First-principles data

Calculations on the (010) surface of Ge5STe4 (space group Cm) (6.1 Å film) with r²SCAN (remark: doubtful: it includes the strain energy of another functional's geometry) yield a surface formation energy of 0.34 J/m2.
With DFT-LDA, we obtain for the (11-20) surface of Pb2SSe (space group R3m) (6.3 Å film) a surface formation energy of 0.61 J/m2.
With PET-OMAD-S (machine-learned potential), we obtain for a (001)-oriented surface of NbTa2Si6 (space group C222) (6.6 Å film) a surface formation energy of 2.31 J/m2.
Calculations on a (10-10)-oriented surface of 2H-NbLiS2 (space group P63/mmc) (11.5 Å film) with PET-OMat-S (machine-learned potential) yield a surface formation energy of 1.28 J/m2.
Calculations on the (010) surface of Mg2Cu (space group Fddd) (6.7 Å film) with r²SCAN yield a surface formation energy of 1.11 J/m2.
Calculations on the (110) surface of LiAg2Cd (space group Fm-3m) (6.9 Å film) with GGA-PBEsol yield a surface formation energy of 0.88 J/m2.
With GGA-PBEsol, we obtain for the (0001) surface of corundum-type In2O3 (space group R-3c) (7.3 Å film) a surface formation energy of 1.13 J/m2.
With GGA-PBEsol, we obtain for a (110)-oriented surface of zinc-blende scandium(III) nitride (10.3 Å film) a surface formation energy of 1.67 J/m2.
Calculations on the (11-20) surface of TiNiSi4 (space group R-3m) (5.5 Å film) with GGA-PBEsol yield a surface formation energy of 1.69 J/m2.
Calculations on a (010)-oriented surface of BaCsI3 (space group Pnma) (10.5 Å film) with GGA-PBEsol yield a surface formation energy of 0.19 J/m2.
With SevenNet-0 (machine-learned potential), we obtain for a (100)-oriented surface of ordered SrZr0.5Ti0.5O3 (space group I4/m) (5.7 Å film) a surface formation energy of 0.76 J/m2.
With r²SCAN, we obtain for a (110)-oriented surface of Heusler SnFe2Ti (space group Fm-3m) (8.4 Å film) (remark: doubtful: it includes the strain energy of another functional's geometry) a surface formation energy of 2.34 J/m2.
Calculations on the (11-20) surface of SnSi3C4 (space group P3m1) (6.4 Å film) with MACE-MPA-0 (machine-learned potential) yield a surface formation energy of 1.77 J/m2.
Calculations on a (101)-oriented surface of GaNaSe2 (space group I4/mcm) (4.9 Å film) with PBE+D3(BJ) (remark: doubtful: it includes the strain energy of another functional's geometry) yield a surface formation energy of 0.36 J/m2.
Calculations on the (110) surface of Fe2CoPd (space group P4/mmm) (5.7 Å film) with GGA-PBEsol yield a surface formation energy of 2.34 J/m2.
With AM05, we obtain for a (010)-oriented surface of In3P2Sb (space group Imm2) (19.4 Å film) (remark: doubtful: it includes the strain energy of another functional's geometry) a surface formation energy of 0.63 J/m2.
With GGA-PBEsol, we obtain for the (100) surface of Pt2GeSi (space group Pmn21) (7.3 Å film) a surface formation energy of 1.53 J/m2.
With GGA-PBE, we obtain for a (010)-oriented surface of β-NaFeO2-type lithium selenoindate (4.3 Å film) a surface formation energy of 0.31 J/m2.
With MACE-MPA-0 (machine-learned potential), we obtain for a (110)-oriented surface of NiVSi (space group F-43m) (3.8 Å film) a surface formation energy of 1.82 J/m2.
With r²SCAN, we obtain for a (100)-oriented surface of NbTaN (space group P4/nmm) (4.7 Å film) a surface formation energy of 2.65 J/m2.
With r²SCAN, we obtain for the (001) surface of RuO2 (space group P42/mnm) (15.5 Å film) a surface formation energy of 2.00 J/m2.
With MACE-MPA-0 (machine-learned potential), we obtain for the (010) surface of NiCu5 (space group C2/m) (7.2 Å film) a surface formation energy of 1.55 J/m2.
Calculations on a (10-10)-oriented surface of InSc2N3 (space group P-3m1) (11.2 Å film) with GGA-PBEsol yield a surface formation energy of 2.92 J/m2.
Calculations on a (111)-oriented surface of L12 Fe3Al (space group Pm-3m) (10.4 Å film) with GGA-PBE (remark: doubtful: it includes the strain energy of another functional's geometry) yield a surface formation energy of 2.07 J/m2.